Relaxed structures from a DFT study of an adlayer of atomic F on Ir(100)

They can include metastable forms and reference structures, such as a clean host or a free molecule. Learned potentials proposed many of the starting structures, and made any amorphous part.

A slab (FIr80), relaxed in rev-vdW-DF2 with the first 48 atoms held:
81
Lattice="10.9144 0 0 0 10.9144 0 0 0 22.5" pbc="T T F"
Ir 0 0 6
Ir 2.729 0 6
Ir 5.457 0 6
Ir 8.186 0 6
Ir 0 2.729 6
Ir 2.729 2.729 6
Ir 5.457 2.729 6
Ir 8.186 2.729 6
Ir 0 5.457 6
Ir 2.729 5.457 6
Ir 5.457 5.457 6
Ir 8.186 5.457 6
Ir 0 8.186 6
Ir 2.729 8.186 6
Ir 5.457 8.186 6
Ir 8.186 8.186 6
Ir 1.364 1.364 7.929
Ir 4.093 1.364 7.929
Ir 6.822 1.364 7.929
Ir 9.55 1.364 7.929
Ir 1.364 4.093 7.929
Ir 4.093 4.093 7.929
Ir 6.822 4.093 7.929
Ir 9.55 4.093 7.929
Ir 1.364 6.822 7.929
Ir 4.093 6.822 7.929
Ir 6.822 6.822 7.929
Ir 9.55 6.822 7.929
Ir 1.364 9.55 7.929
Ir 4.093 9.55 7.929
Ir 6.822 9.55 7.929
Ir 9.55 9.55 7.929
Ir 0 0 9.859
Ir 2.729 0 9.859
Ir 5.457 0 9.859
Ir 8.186 0 9.859
Ir 0 2.729 9.859
Ir 2.729 2.729 9.859
Ir 5.457 2.729 9.859
Ir 8.186 2.729 9.859
Ir 0 5.457 9.859
Ir 2.729 5.457 9.859
Ir 5.457 5.457 9.859
Ir 8.186 5.457 9.859
Ir 0 8.186 9.859
Ir 2.729 8.186 9.859
Ir 5.457 8.186 9.859
Ir 8.186 8.186 9.859
Ir 1.363 1.364 11.836
Ir 4.079 1.374 11.834
Ir 6.821 1.361 11.81
Ir 9.563 1.372 11.832
Ir 1.363 4.093 11.836
Ir 4.079 4.083 11.834
Ir 6.821 4.097 11.81
Ir 9.563 4.085 11.832
Ir 1.364 6.822 11.811
Ir 4.099 6.82 11.809
Ir 6.821 6.822 11.817
Ir 9.543 6.821 11.809
Ir 1.364 9.55 11.811
Ir 4.099 9.551 11.809
Ir 6.821 9.55 11.817
Ir 9.543 9.551 11.809
Ir 5.484 2.729 13.639
Ir 8.162 2.729 13.638
Ir 2.733 5.48 13.634
Ir 5.461 5.461 13.639
Ir 8.183 5.462 13.639
Ir 10.91 5.482 13.633
Ir 0 8.186 13.632
Ir 2.73 8.186 13.632
Ir 5.456 8.186 13.635
Ir 8.186 8.186 13.635
Ir 2.733 10.891 13.634
Ir 5.461 10.911 13.639
Ir 8.183 10.91 13.639
Ir 10.91 10.89 13.633
Ir 2.806 2.729 13.7
Ir 10.835 2.729 13.699
F 1.364 2.727 15.269

A slab (FIr80), relaxed in rev-vdW-DF2 with the first 48 atoms held:
81
Lattice="10.9144 0 0 0 10.9144 0 0 0 22.5" pbc="T T F"
Ir 0 0 6
Ir 2.729 0 6
Ir 5.457 0 6
Ir 8.186 0 6
Ir 0 2.729 6
Ir 2.729 2.729 6
Ir 5.457 2.729 6
Ir 8.186 2.729 6
Ir 0 5.457 6
Ir 2.729 5.457 6
Ir 5.457 5.457 6
Ir 8.186 5.457 6
Ir 0 8.186 6
Ir 2.729 8.186 6
Ir 5.457 8.186 6
Ir 8.186 8.186 6
Ir 1.364 1.364 7.929
Ir 4.093 1.364 7.929
Ir 6.822 1.364 7.929
Ir 9.55 1.364 7.929
Ir 1.364 4.093 7.929
Ir 4.093 4.093 7.929
Ir 6.822 4.093 7.929
Ir 9.55 4.093 7.929
Ir 1.364 6.822 7.929
Ir 4.093 6.822 7.929
Ir 6.822 6.822 7.929
Ir 9.55 6.822 7.929
Ir 1.364 9.55 7.929
Ir 4.093 9.55 7.929
Ir 6.822 9.55 7.929
Ir 9.55 9.55 7.929
Ir 0 0 9.859
Ir 2.729 0 9.859
Ir 5.457 0 9.859
Ir 8.186 0 9.859
Ir 0 2.729 9.859
Ir 2.729 2.729 9.859
Ir 5.457 2.729 9.859
Ir 8.186 2.729 9.859
Ir 0 5.457 9.859
Ir 2.729 5.457 9.859
Ir 5.457 5.457 9.859
Ir 8.186 5.457 9.859
Ir 0 8.186 9.859
Ir 2.729 8.186 9.859
Ir 5.457 8.186 9.859
Ir 8.186 8.186 9.859
Ir 1.361 1.361 11.813
Ir 4.089 1.367 11.81
Ir 6.826 1.367 11.81
Ir 9.553 1.361 11.813
Ir 1.367 4.089 11.81
Ir 4.104 4.104 11.842
Ir 6.81 4.104 11.842
Ir 9.547 4.089 11.81
Ir 1.367 6.826 11.81
Ir 4.105 6.81 11.843
Ir 6.809 6.809 11.843
Ir 9.547 6.826 11.81
Ir 4.089 9.547 11.81
Ir 6.826 9.547 11.81
Ir 1.361 9.553 11.814
Ir 9.553 9.553 11.814
Ir 0 0 13.638
Ir 2.728 0 13.636
Ir 5.457 -0.001 13.63
Ir 8.187 0 13.636
Ir 0 2.728 13.636
Ir 2.724 2.723 13.637
Ir 5.457 2.693 13.638
Ir 8.191 2.723 13.637
Ir 0 5.457 13.63
Ir 2.693 5.457 13.638
Ir 8.221 5.457 13.638
Ir 0 8.186 13.636
Ir 2.723 8.191 13.638
Ir 5.457 8.221 13.638
Ir 8.191 8.191 13.638
Ir 5.457 5.458 13.725
F 5.454 5.443 15.664

A slab (F3Ir80), relaxed in rev-vdW-DF2 with the first 48 atoms held:
83
Lattice="10.9144 0 0 0 10.9144 0 0 0 22.5" pbc="T T F"
Ir 0 0 6
Ir 2.729 0 6
Ir 5.457 0 6
Ir 8.186 0 6
Ir 0 2.729 6
Ir 2.729 2.729 6
Ir 5.457 2.729 6
Ir 8.186 2.729 6
Ir 0 5.457 6
Ir 2.729 5.457 6
Ir 5.457 5.457 6
Ir 8.186 5.457 6
Ir 0 8.186 6
Ir 2.729 8.186 6
Ir 5.457 8.186 6
Ir 8.186 8.186 6
Ir 1.364 1.364 7.929
Ir 4.093 1.364 7.929
Ir 6.822 1.364 7.929
Ir 9.55 1.364 7.929
Ir 1.364 4.093 7.929
Ir 4.093 4.093 7.929
Ir 6.822 4.093 7.929
Ir 9.55 4.093 7.929
Ir 1.364 6.822 7.929
Ir 4.093 6.822 7.929
Ir 6.822 6.822 7.929
Ir 9.55 6.822 7.929
Ir 1.364 9.55 7.929
Ir 4.093 9.55 7.929
Ir 6.822 9.55 7.929
Ir 9.55 9.55 7.929
Ir 0 0 9.859
Ir 2.729 0 9.859
Ir 5.457 0 9.859
Ir 8.186 0 9.859
Ir 0 2.729 9.859
Ir 2.729 2.729 9.859
Ir 5.457 2.729 9.859
Ir 8.186 2.729 9.859
Ir 0 5.457 9.859
Ir 2.729 5.457 9.859
Ir 5.457 5.457 9.859
Ir 8.186 5.457 9.859
Ir 0 8.186 9.859
Ir 2.729 8.186 9.859
Ir 5.457 8.186 9.859
Ir 8.186 8.186 9.859
Ir 1.385 1.368 11.834
Ir 4.093 1.363 11.842
Ir 6.801 1.368 11.834
Ir 9.55 1.363 11.794
Ir 1.385 4.089 11.834
Ir 4.093 4.095 11.842
Ir 6.801 4.089 11.834
Ir 9.55 4.094 11.794
Ir 1.368 6.811 11.813
Ir 4.093 6.822 11.819
Ir 6.818 6.811 11.813
Ir 9.55 6.825 11.802
Ir 9.55 9.546 11.802
Ir 1.368 9.561 11.813
Ir 4.093 9.55 11.819
Ir 6.818 9.561 11.814
Ir 8.222 2.729 13.634
Ir 10.878 2.729 13.634
Ir 8.216 5.462 13.632
Ir 10.884 5.462 13.631
Ir 2.718 8.186 13.617
Ir 5.468 8.186 13.617
Ir 8.194 8.186 13.632
Ir 10.906 8.186 13.632
Ir 8.216 10.91 13.632
Ir 10.884 10.91 13.632
Ir 2.629 2.729 13.683
Ir 5.557 2.729 13.683
Ir 2.638 5.486 13.686
Ir 5.548 5.486 13.686
Ir 2.638 10.886 13.686
Ir 5.547 10.886 13.686
F 4.093 0.016 15.228
F 4.092 2.729 15.205
F 4.093 5.442 15.227

A slab (F3Ir80), relaxed in rev-vdW-DF2 with the first 48 atoms held:
83
Lattice="10.9144 0 0 0 10.9144 0 0 0 22.5" pbc="T T F"
Ir 0 0 6
Ir 2.729 0 6
Ir 5.457 0 6
Ir 8.186 0 6
Ir 0 2.729 6
Ir 2.729 2.729 6
Ir 5.457 2.729 6
Ir 8.186 2.729 6
Ir 0 5.457 6
Ir 2.729 5.457 6
Ir 5.457 5.457 6
Ir 8.186 5.457 6
Ir 0 8.186 6
Ir 2.729 8.186 6
Ir 5.457 8.186 6
Ir 8.186 8.186 6
Ir 1.364 1.364 7.929
Ir 4.093 1.364 7.929
Ir 6.822 1.364 7.929
Ir 9.55 1.364 7.929
Ir 1.364 4.093 7.929
Ir 4.093 4.093 7.929
Ir 6.822 4.093 7.929
Ir 9.55 4.093 7.929
Ir 1.364 6.822 7.929
Ir 4.093 6.822 7.929
Ir 6.822 6.822 7.929
Ir 9.55 6.822 7.929
Ir 1.364 9.55 7.929
Ir 4.093 9.55 7.929
Ir 6.822 9.55 7.929
Ir 9.55 9.55 7.929
Ir 0 0 9.859
Ir 2.729 0 9.859
Ir 5.457 0 9.859
Ir 8.186 0 9.859
Ir 0 2.729 9.859
Ir 2.729 2.729 9.859
Ir 5.457 2.729 9.859
Ir 8.186 2.729 9.859
Ir 0 5.457 9.859
Ir 2.729 5.457 9.859
Ir 5.457 5.457 9.859
Ir 8.186 5.457 9.859
Ir 0 8.186 9.859
Ir 2.729 8.186 9.859
Ir 5.457 8.186 9.859
Ir 8.186 8.186 9.859
Ir 1.339 1.365 11.836
Ir 4.099 1.364 11.789
Ir 6.845 1.365 11.839
Ir 9.543 1.364 11.835
Ir 1.353 4.08 11.815
Ir 4.099 4.097 11.795
Ir 6.832 4.081 11.82
Ir 9.543 4.096 11.816
Ir 1.379 6.82 11.809
Ir 4.08 6.83 11.825
Ir 6.808 6.818 11.788
Ir 9.565 6.832 11.816
Ir 4.078 9.538 11.819
Ir 9.563 9.541 11.837
Ir 1.355 9.561 11.836
Ir 6.833 9.564 11.815
Ir 2.76 0.018 13.63
Ir 2.76 2.733 13.628
Ir 5.427 2.733 13.631
Ir 2.737 5.437 13.626
Ir 0.001 5.46 13.617
Ir 5.457 5.457 13.631
Ir 8.177 5.479 13.624
Ir 5.478 8.182 13.631
Ir 8.159 8.162 13.624
Ir 5.43 10.913 13.633
Ir 0.085 2.755 13.681
Ir 8.098 2.757 13.688
Ir 2.809 8.18 13.695
Ir 10.849 8.16 13.68
Ir 0.079 10.911 13.682
Ir 8.094 10.892 13.693
F 9.552 0.014 15.233
F 9.547 2.724 15.232
F 1.367 8.179 15.26

A slab (F3Ir80), relaxed in rev-vdW-DF2 with the first 48 atoms held:
83
Lattice="10.9144 0 0 0 10.9144 0 0 0 22.5" pbc="T T F"
Ir 0 0 6
Ir 2.729 0 6
Ir 5.457 0 6
Ir 8.186 0 6
Ir 0 2.729 6
Ir 2.729 2.729 6
Ir 5.457 2.729 6
Ir 8.186 2.729 6
Ir 0 5.457 6
Ir 2.729 5.457 6
Ir 5.457 5.457 6
Ir 8.186 5.457 6
Ir 0 8.186 6
Ir 2.729 8.186 6
Ir 5.457 8.186 6
Ir 8.186 8.186 6
Ir 1.364 1.364 7.929
Ir 4.093 1.364 7.929
Ir 6.822 1.364 7.929
Ir 9.55 1.364 7.929
Ir 1.364 4.093 7.929
Ir 4.093 4.093 7.929
Ir 6.822 4.093 7.929
Ir 9.55 4.093 7.929
Ir 1.364 6.822 7.929
Ir 4.093 6.822 7.929
Ir 6.822 6.822 7.929
Ir 9.55 6.822 7.929
Ir 1.364 9.55 7.929
Ir 4.093 9.55 7.929
Ir 6.822 9.55 7.929
Ir 9.55 9.55 7.929
Ir 0 0 9.859
Ir 2.729 0 9.859
Ir 5.457 0 9.859
Ir 8.186 0 9.859
Ir 0 2.729 9.859
Ir 2.729 2.729 9.859
Ir 5.457 2.729 9.859
Ir 8.186 2.729 9.859
Ir 0 5.457 9.859
Ir 2.729 5.457 9.859
Ir 5.457 5.457 9.859
Ir 8.186 5.457 9.859
Ir 0 8.186 9.859
Ir 2.729 8.186 9.859
Ir 5.457 8.186 9.859
Ir 8.186 8.186 9.859
Ir 1.36 1.361 11.836
Ir 4.093 1.363 11.819
Ir 6.825 1.361 11.836
Ir 9.55 1.367 11.821
Ir 1.336 4.086 11.809
Ir 4.093 4.097 11.793
Ir 6.85 4.086 11.809
Ir 9.55 4.094 11.829
Ir 1.382 6.832 11.814
Ir 4.093 6.819 11.825
Ir 6.804 6.832 11.814
Ir 9.55 6.818 11.8
Ir 9.55 9.549 11.792
Ir 1.396 9.55 11.831
Ir 4.093 9.55 11.846
Ir 6.79 9.55 11.831
Ir 2.749 2.753 13.625
Ir 5.437 2.753 13.625
Ir 2.726 5.435 13.624
Ir 5.46 5.435 13.624
Ir 0.002 5.476 13.627
Ir 8.184 5.476 13.627
Ir 8.215 8.182 13.629
Ir 10.885 8.182 13.629
Ir 8.211 10.897 13.631
Ir 10.889 10.897 13.631
Ir 2.642 0.024 13.691
Ir 5.544 0.024 13.691
Ir 0.076 2.734 13.693
Ir 8.109 2.734 13.693
Ir 2.64 8.158 13.688
Ir 5.546 8.158 13.688
F 4.093 8.189 15.23
F 4.093 10.898 15.235
F 9.55 2.739 15.258

A slab (F3Ir80), relaxed in rev-vdW-DF2 with the first 48 atoms held:
83
Lattice="10.9144 0 0 0 10.9144 0 0 0 22.5" pbc="T T F"
Ir 0 0 6
Ir 2.729 0 6
Ir 5.457 0 6
Ir 8.186 0 6
Ir 0 2.729 6
Ir 2.729 2.729 6
Ir 5.457 2.729 6
Ir 8.186 2.729 6
Ir 0 5.457 6
Ir 2.729 5.457 6
Ir 5.457 5.457 6
Ir 8.186 5.457 6
Ir 0 8.186 6
Ir 2.729 8.186 6
Ir 5.457 8.186 6
Ir 8.186 8.186 6
Ir 1.364 1.364 7.929
Ir 4.093 1.364 7.929
Ir 6.822 1.364 7.929
Ir 9.55 1.364 7.929
Ir 1.364 4.093 7.929
Ir 4.093 4.093 7.929
Ir 6.822 4.093 7.929
Ir 9.55 4.093 7.929
Ir 1.364 6.822 7.929
Ir 4.093 6.822 7.929
Ir 6.822 6.822 7.929
Ir 9.55 6.822 7.929
Ir 1.364 9.55 7.929
Ir 4.093 9.55 7.929
Ir 6.822 9.55 7.929
Ir 9.55 9.55 7.929
Ir 0 0 9.859
Ir 2.729 0 9.859
Ir 5.457 0 9.859
Ir 8.186 0 9.859
Ir 0 2.729 9.859
Ir 2.729 2.729 9.859
Ir 5.457 2.729 9.859
Ir 8.186 2.729 9.859
Ir 0 5.457 9.859
Ir 2.729 5.457 9.859
Ir 5.457 5.457 9.859
Ir 8.186 5.457 9.859
Ir 0 8.186 9.859
Ir 2.729 8.186 9.859
Ir 5.457 8.186 9.859
Ir 8.186 8.186 9.859
Ir 1.359 1.381 11.835
Ir 4.092 1.359 11.818
Ir 6.824 1.382 11.836
Ir 9.549 1.36 11.822
Ir 4.091 4.096 11.838
Ir 9.549 4.093 11.813
Ir 1.38 6.814 11.814
Ir 4.091 6.824 11.828
Ir 6.804 6.812 11.815
Ir 9.549 6.827 11.8
Ir 1.356 9.549 11.788
Ir 4.093 9.549 11.8
Ir 6.828 9.548 11.788
Ir 9.549 9.548 11.807
Ir 1.374 4.086 11.852
Ir 6.809 4.088 11.854
Ir 8.213 5.483 13.631
Ir 10.889 5.481 13.63
Ir 2.723 8.213 13.624
Ir 5.462 8.211 13.625
Ir 8.188 8.189 13.629
Ir 10.912 8.19 13.628
Ir 0.001 10.889 13.628
Ir 2.726 10.888 13.624
Ir 5.459 10.888 13.625
Ir 8.183 10.889 13.627
Ir 0.047 2.723 13.698
Ir 2.668 2.7 13.693
Ir 5.52 2.7 13.695
Ir 8.141 2.725 13.697
Ir 2.64 5.488 13.691
Ir 5.543 5.488 13.692
F 4.091 5.457 15.237
F 4.092 2.741 15.254
F 9.55 2.723 15.284

A slab (F6Ir80), relaxed in rev-vdW-DF2 with the first 48 atoms held:
86
Lattice="10.9144 0 0 0 10.9144 0 0 0 22.5" pbc="T T F"
Ir 0 0 6
Ir 2.729 0 6
Ir 5.457 0 6
Ir 8.186 0 6
Ir 0 2.729 6
Ir 2.729 2.729 6
Ir 5.457 2.729 6
Ir 8.186 2.729 6
Ir 0 5.457 6
Ir 2.729 5.457 6
Ir 5.457 5.457 6
Ir 8.186 5.457 6
Ir 0 8.186 6
Ir 2.729 8.186 6
Ir 5.457 8.186 6
Ir 8.186 8.186 6
Ir 1.364 1.364 7.929
Ir 4.093 1.364 7.929
Ir 6.822 1.364 7.929
Ir 9.55 1.364 7.929
Ir 1.364 4.093 7.929
Ir 4.093 4.093 7.929
Ir 6.822 4.093 7.929
Ir 9.55 4.093 7.929
Ir 1.364 6.822 7.929
Ir 4.093 6.822 7.929
Ir 6.822 6.822 7.929
Ir 9.55 6.822 7.929
Ir 1.364 9.55 7.929
Ir 4.093 9.55 7.929
Ir 6.822 9.55 7.929
Ir 9.55 9.55 7.929
Ir 0 0 9.859
Ir 2.729 0 9.859
Ir 5.457 0 9.859
Ir 8.186 0 9.859
Ir 0 2.729 9.859
Ir 2.729 2.729 9.859
Ir 5.457 2.729 9.859
Ir 8.186 2.729 9.859
Ir 0 5.457 9.859
Ir 2.729 5.457 9.859
Ir 5.457 5.457 9.859
Ir 8.186 5.457 9.859
Ir 0 8.186 9.859
Ir 2.729 8.186 9.859
Ir 5.457 8.186 9.859
Ir 8.186 8.186 9.859
Ir 1.371 1.371 11.831
Ir 4.093 1.36 11.819
Ir 6.815 1.371 11.831
Ir 9.55 1.361 11.799
Ir 1.354 4.093 11.845
Ir 4.093 4.093 11.81
Ir 6.832 4.093 11.845
Ir 9.55 4.093 11.815
Ir 1.371 6.815 11.831
Ir 4.093 6.825 11.819
Ir 6.815 6.815 11.831
Ir 9.55 6.825 11.8
Ir 1.396 9.55 11.807
Ir 4.093 9.55 11.828
Ir 6.79 9.55 11.807
Ir 9.55 9.55 11.779
Ir 8.217 8.208 13.621
Ir 10.883 8.208 13.621
Ir 8.217 10.892 13.62
Ir 10.883 10.892 13.62
Ir 0.049 2.703 13.686
Ir 2.661 2.727 13.676
Ir 5.525 2.727 13.676
Ir 8.136 2.703 13.686
Ir 0.049 5.483 13.686
Ir 2.661 5.459 13.676
Ir 5.525 5.459 13.676
Ir 8.136 5.483 13.686
Ir 2.631 8.188 13.673
Ir 5.555 8.188 13.673
Ir 2.631 10.912 13.673
Ir 5.555 10.912 13.673
F 4.093 2.726 15.219
F 4.093 5.46 15.219
F 4.093 8.19 15.195
F 4.093 10.91 15.195
F 9.55 2.737 15.252
F 9.55 5.449 15.252

A slab (F6Ir80), relaxed in rev-vdW-DF2 with the first 48 atoms held:
86
Lattice="10.9144 0 0 0 10.9144 0 0 0 22.5" pbc="T T F"
Ir 0 0 6
Ir 2.729 0 6
Ir 5.457 0 6
Ir 8.186 0 6
Ir 0 2.729 6
Ir 2.729 2.729 6
Ir 5.457 2.729 6
Ir 8.186 2.729 6
Ir 0 5.457 6
Ir 2.729 5.457 6
Ir 5.457 5.457 6
Ir 8.186 5.457 6
Ir 0 8.186 6
Ir 2.729 8.186 6
Ir 5.457 8.186 6
Ir 8.186 8.186 6
Ir 1.364 1.364 7.929
Ir 4.093 1.364 7.929
Ir 6.822 1.364 7.929
Ir 9.55 1.364 7.929
Ir 1.364 4.093 7.929
Ir 4.093 4.093 7.929
Ir 6.822 4.093 7.929
Ir 9.55 4.093 7.929
Ir 1.364 6.822 7.929
Ir 4.093 6.822 7.929
Ir 6.822 6.822 7.929
Ir 9.55 6.822 7.929
Ir 1.364 9.55 7.929
Ir 4.093 9.55 7.929
Ir 6.822 9.55 7.929
Ir 9.55 9.55 7.929
Ir 0 0 9.859
Ir 2.729 0 9.859
Ir 5.457 0 9.859
Ir 8.186 0 9.859
Ir 0 2.729 9.859
Ir 2.729 2.729 9.859
Ir 5.457 2.729 9.859
Ir 8.186 2.729 9.859
Ir 0 5.457 9.859
Ir 2.729 5.457 9.859
Ir 5.457 5.457 9.859
Ir 8.186 5.457 9.859
Ir 0 8.186 9.859
Ir 2.729 8.186 9.859
Ir 5.457 8.186 9.859
Ir 8.186 8.186 9.859
Ir 1.374 1.357 11.827
Ir 4.093 1.367 11.822
Ir 6.812 1.357 11.827
Ir 9.55 1.363 11.798
Ir 1.373 4.101 11.826
Ir 4.093 4.09 11.821
Ir 6.812 4.101 11.826
Ir 9.55 4.094 11.797
Ir 1.374 6.814 11.827
Ir 4.093 6.824 11.822
Ir 6.812 6.814 11.827
Ir 9.55 6.82 11.798
Ir 4.093 9.547 11.821
Ir 1.373 9.558 11.826
Ir 6.812 9.558 11.826
Ir 9.55 9.551 11.797
Ir 8.214 2.729 13.617
Ir 10.886 2.729 13.617
Ir 8.214 8.186 13.617
Ir 10.886 8.186 13.617
Ir 0.04 -0.001 13.685
Ir 2.654 0 13.676
Ir 5.532 0 13.676
Ir 8.146 -0.001 13.685
Ir 2.632 2.729 13.674
Ir 5.554 2.729 13.674
Ir 0.04 5.456 13.685
Ir 2.654 5.457 13.676
Ir 5.532 5.457 13.676
Ir 8.145 5.456 13.685
Ir 2.632 8.186 13.674
Ir 5.554 8.186 13.674
F 4.093 0 15.211
F 4.093 2.727 15.2
F 4.093 5.457 15.211
F 4.093 8.184 15.2
F 9.55 0.001 15.271
F 9.55 5.46 15.271

A slab (F6Ir80), relaxed in rev-vdW-DF2 with the first 48 atoms held:
86
Lattice="10.9144 0 0 0 10.9144 0 0 0 22.5" pbc="T T F"
Ir 0 0 6
Ir 2.729 0 6
Ir 5.457 0 6
Ir 8.186 0 6
Ir 0 2.729 6
Ir 2.729 2.729 6
Ir 5.457 2.729 6
Ir 8.186 2.729 6
Ir 0 5.457 6
Ir 2.729 5.457 6
Ir 5.457 5.457 6
Ir 8.186 5.457 6
Ir 0 8.186 6
Ir 2.729 8.186 6
Ir 5.457 8.186 6
Ir 8.186 8.186 6
Ir 1.364 1.364 7.929
Ir 4.093 1.364 7.929
Ir 6.822 1.364 7.929
Ir 9.55 1.364 7.929
Ir 1.364 4.093 7.929
Ir 4.093 4.093 7.929
Ir 6.822 4.093 7.929
Ir 9.55 4.093 7.929
Ir 1.364 6.822 7.929
Ir 4.093 6.822 7.929
Ir 6.822 6.822 7.929
Ir 9.55 6.822 7.929
Ir 1.364 9.55 7.929
Ir 4.093 9.55 7.929
Ir 6.822 9.55 7.929
Ir 9.55 9.55 7.929
Ir 0 0 9.859
Ir 2.729 0 9.859
Ir 5.457 0 9.859
Ir 8.186 0 9.859
Ir 0 2.729 9.859
Ir 2.729 2.729 9.859
Ir 5.457 2.729 9.859
Ir 8.186 2.729 9.859
Ir 0 5.457 9.859
Ir 2.729 5.457 9.859
Ir 5.457 5.457 9.859
Ir 8.186 5.457 9.859
Ir 0 8.186 9.859
Ir 2.729 8.186 9.859
Ir 5.457 8.186 9.859
Ir 8.186 8.186 9.859
Ir 1.39 1.362 11.809
Ir 4.09 1.365 11.82
Ir 6.795 1.363 11.827
Ir 9.548 1.362 11.799
Ir 1.367 4.108 11.827
Ir 4.095 4.097 11.811
Ir 9.542 4.079 11.819
Ir 1.366 6.816 11.836
Ir 4.093 6.824 11.819
Ir 6.816 6.815 11.831
Ir 9.553 6.822 11.798
Ir 1.39 9.543 11.808
Ir 4.096 9.543 11.819
Ir 6.808 9.568 11.833
Ir 9.54 9.567 11.8
Ir 6.832 4.084 11.855
Ir 10.908 2.712 13.617
Ir 8.217 8.183 13.626
Ir 10.887 8.203 13.626
Ir 10.905 10.912 13.618
Ir 2.629 -0.001 13.67
Ir 2.631 2.728 13.671
Ir 5.524 2.73 13.661
Ir 8.216 2.772 13.677
Ir 0.046 5.46 13.695
Ir 2.658 5.456 13.675
Ir 5.526 5.459 13.677
Ir 8.147 5.483 13.692
Ir 2.632 8.189 13.673
Ir 5.55 8.186 13.674
Ir 8.222 10.842 13.688
Ir 5.525 10.911 13.659
F 4.084 0.005 15.201
F 4.086 2.721 15.204
F 4.088 5.458 15.218
F 4.087 8.191 15.201
F 8.23 1.357 15.269
F 9.56 5.475 15.276

A slab (F6Ir80), relaxed in rev-vdW-DF2 with the first 48 atoms held:
86
Lattice="10.9144 0 0 0 10.9144 0 0 0 22.5" pbc="T T F"
Ir 0 0 6
Ir 2.729 0 6
Ir 5.457 0 6
Ir 8.186 0 6
Ir 0 2.729 6
Ir 2.729 2.729 6
Ir 5.457 2.729 6
Ir 8.186 2.729 6
Ir 0 5.457 6
Ir 2.729 5.457 6
Ir 5.457 5.457 6
Ir 8.186 5.457 6
Ir 0 8.186 6
Ir 2.729 8.186 6
Ir 5.457 8.186 6
Ir 8.186 8.186 6
Ir 1.364 1.364 7.929
Ir 4.093 1.364 7.929
Ir 6.822 1.364 7.929
Ir 9.55 1.364 7.929
Ir 1.364 4.093 7.929
Ir 4.093 4.093 7.929
Ir 6.822 4.093 7.929
Ir 9.55 4.093 7.929
Ir 1.364 6.822 7.929
Ir 4.093 6.822 7.929
Ir 6.822 6.822 7.929
Ir 9.55 6.822 7.929
Ir 1.364 9.55 7.929
Ir 4.093 9.55 7.929
Ir 6.822 9.55 7.929
Ir 9.55 9.55 7.929
Ir 0 0 9.859
Ir 2.729 0 9.859
Ir 5.457 0 9.859
Ir 8.186 0 9.859
Ir 0 2.729 9.859
Ir 2.729 2.729 9.859
Ir 5.457 2.729 9.859
Ir 8.186 2.729 9.859
Ir 0 5.457 9.859
Ir 2.729 5.457 9.859
Ir 5.457 5.457 9.859
Ir 8.186 5.457 9.859
Ir 0 8.186 9.859
Ir 2.729 8.186 9.859
Ir 5.457 8.186 9.859
Ir 8.186 8.186 9.859
Ir 1.383 1.373 11.827
Ir 4.093 1.363 11.822
Ir 6.802 1.373 11.827
Ir 9.55 1.365 11.793
Ir 1.345 4.084 11.827
Ir 4.093 4.092 11.793
Ir 6.841 4.084 11.827
Ir 9.55 4.093 11.822
Ir 1.345 6.83 11.827
Ir 4.093 6.822 11.793
Ir 6.841 6.83 11.827
Ir 9.55 6.821 11.822
Ir 1.383 9.541 11.827
Ir 6.802 9.541 11.827
Ir 9.55 9.549 11.793
Ir 4.093 9.551 11.822
Ir 8.215 0 13.614
Ir 10.886 0 13.614
Ir 2.757 5.457 13.614
Ir 5.429 5.457 13.614
Ir 2.636 0 13.674
Ir 5.55 0 13.674
Ir 0.057 2.703 13.682
Ir 8.129 2.703 13.682
Ir 2.672 2.753 13.682
Ir 5.514 2.754 13.682
Ir 0.093 5.457 13.674
Ir 8.093 5.457 13.674
Ir 0.057 8.211 13.682
Ir 2.672 8.161 13.682
Ir 5.514 8.161 13.682
Ir 8.129 8.211 13.682
F 4.093 0 15.201
F 4.093 2.71 15.243
F 9.55 2.747 15.243
F 9.55 5.457 15.2
F 4.093 8.204 15.243
F 9.55 8.167 15.243
